formula  space group  system  theory  remark  E_f [eV]
Cd₃ZnSTe₃  Amm2  neutral Zn-on-S antisite defect (Zn_{S}), 32-atom host supercell, chemical potentials taken from the elemental phases  DFT (r2SCAN)  -  3.32
La₂RuPt₃As₄  P4̄m2  neutral As vacancy defect (Vac_{As}) (site 2 of 3), 30-atom host supercell, chemical potentials taken from the elemental phases  rev-vdW-DF2  doubtful: it includes the strain energy of another functional's geometry  0.86
CdSnO₂  Pmm2  neutral Cd vacancy defect (Vac_{Cd}) (site 1 of 2), 24-atom host supercell, chemical potentials taken from the elemental phases  r²SCAN+D3(BJ)  doubtful: a label or description may not fit the structure that was computed  2.65
SrIrGe₃  I4mm  neutral Ge vacancy defect (Vac_{Ge}) (5-fold site), 25-atom host supercell, chemical potentials taken from the elemental phases  DFT (PBEsol)  -  2.15
LiLuPdGe  F4̄3m  neutral Pd vacancy defect (Vac_{Pd}), 32-atom host supercell, chemical potentials taken from the elemental phases  DFT (r2SCAN)  -  1.86
B6As5Sb  Pm  neutral B vacancy (site 5 of 6), 48-atom cell, from the pure elements  DFT (r2SCAN)  -  2.14
Sc₂Ni₃Si  P6₃/mmc  neutral Ni vacancy defect (Vac_{Ni}), 36-atom host supercell, chemical potentials taken from the elemental phases  hybrid DFT (HSE06)  doubtful: it includes the strain energy of another functional's geometry  2.51
bixbyite lanthana  -  neutral La vacancy defect (Vac_{La}) (site 2 of 2), 40-atom host supercell, La-rich regime  DFT (r2SCAN)  -  14.05